PET-MAD-S 1.6 (machine-learned potential) run on Pb3ZnS2Se2 (R3m) (remark: without LO-TO splitting) finished: maximum zone-center phonon frequency (no LO-TO splitting) = 249 cm^-1
Stillinger-Weber (force field) run on trigonal Hg5ZnSe3Te3 (P3m1) (remark: without LO-TO splitting) finished: maximum zone-center phonon frequency (no LO-TO splitting) = 285 cm^-1
PET-OMat-S (machine-learned potential) run on orthorhombic Cr3Pt13 (Amm2) (remark: not the ground state; without LO-TO splitting) finished: maximum zone-center phonon frequency (no LO-TO splitting) = 210 cm^-1
PET-OMat-S (machine-learned potential) run on orthorhombic Ti2Pb3 (Fdd2) (remark: without LO-TO splitting) finished: maximum zone-center phonon frequency (no LO-TO splitting) = 210 cm^-1
r2SCAN meta-GGA run on tetragonal Pd2AgSn (P4/mmm) (remark: doubtful: it relaxed to a cell whose proportions differ from the given one's by over 8%; without LO-TO splitting) finished: maximum zone-center phonon frequency (no LO-TO splitting) = 181 cm^-1
GGA-PBEsol run on tetragonal Sc4RuAg3 (P4/mmm) (remark: without LO-TO splitting) finished: maximum zone-center phonon frequency (no LO-TO splitting) = 295 cm^-1
GGA-PBEsol run on hexagonal KCoO2 (P63/mmc) (remark: without LO-TO splitting) finished: maximum zone-center phonon frequency (no LO-TO splitting) = 581 cm^-1
MACE-MPA-0+D3(BJ) (machine-learned potential) run on Ge2SnSiO8 (Pmmm) (remark: without LO-TO splitting) finished: maximum zone-center phonon frequency (no LO-TO splitting) = 852 cm^-1
SOGGA run on cubic ZnFeIr2 (Fm-3m) (remark: without LO-TO splitting) finished: maximum zone-center phonon frequency (no LO-TO splitting) = 235 cm^-1
SevenNet-l3i5 (machine-learned potential) run on monoclinic In5Ga3Bi8 (C2/m) (remark: without LO-TO splitting) finished: maximum zone-center phonon frequency (no LO-TO splitting) = 128 cm^-1
PET-OMat-S (machine-learned potential) run on monoclinic TiMo4Co (C2/m) (remark: without LO-TO splitting) finished: maximum zone-center phonon frequency (no LO-TO splitting) = 282 cm^-1
PET-MAD-S 1.6 (machine-learned potential) run on SrCa2WN4 (Pmn21) (remark: without LO-TO splitting) finished: maximum zone-center phonon frequency (no LO-TO splitting) = 882 cm^-1
SevenNet-0 (machine-learned potential) run on trigonal Sr2ZnH6 (P-3m1) (remark: without LO-TO splitting) finished: maximum zone-center phonon frequency (no LO-TO splitting) = 1232 cm^-1
DFT-LDA run on hexagonal BaHTeI (P63mc) (remark: doubtful: it relaxed to a cell whose proportions differ from the given one's by over 8%; without LO-TO splitting) finished: maximum zone-center phonon frequency (no LO-TO splitting) = 1988 cm^-1
PET-MAD-S 1.6+D3(BJ) (machine-learned potential) run on monoclinic C2H8AtN (C2/m) (remark: doubtful: it relaxed to a cell whose proportions differ from the given one's by over 8%; without LO-TO splitting) finished: maximum zone-center phonon frequency (no LO-TO splitting) = 3197 cm^-1
GGA-PBEsol run on Au2CuSb (P4/mmm) (remark: without LO-TO splitting) finished: maximum zone-center phonon frequency (no LO-TO splitting) = 162 cm^-1
GGA-PBEsol run on trigonal GaAlP2 (P3m1), (0001) plane strained biaxially by -2% (remark: without LO-TO splitting) finished: maximum zone-center phonon frequency (no LO-TO splitting) = 453 cm^-1
PET-OMat-S (machine-learned potential) run on Ir3Fe3Cu2 (Cmmm) (remark: without LO-TO splitting) finished: maximum zone-center phonon frequency (no LO-TO splitting) = 255 cm^-1
GGA-PBEsol run on cubic Ti3Mo5 (Im-3m) (remark: without LO-TO splitting) finished: maximum zone-center phonon frequency (no LO-TO splitting) = 276 cm^-1
PET-MAD-S 1.6+D3(BJ) (machine-learned potential) run on triclinic ZnAl3AsSe4 (P1) (remark: without LO-TO splitting) finished: maximum zone-center phonon frequency (no LO-TO splitting) = 387 cm^-1
SevenNet-0 (machine-learned potential) run on hexagonal Cs2NaP (P63/mmc) (remark: without LO-TO splitting) finished: maximum zone-center phonon frequency (no LO-TO splitting) = 160 cm^-1
PET-OMat-S (machine-learned potential) run on Sc4Ag2LiAl (R-3m) (remark: without LO-TO splitting) finished: maximum zone-center phonon frequency (no LO-TO splitting) = 335 cm^-1
GGA-PBEsol run on tetragonal Mg2CdHgTe4 (I-4) (remark: without LO-TO splitting) finished: maximum zone-center phonon frequency (no LO-TO splitting) = 255 cm^-1
MACE-MPA-0 (machine-learned potential) run on tetragonal Sc3MnPd4 (P4/mmm) (remark: without LO-TO splitting) finished: maximum zone-center phonon frequency (no LO-TO splitting) = 195 cm^-1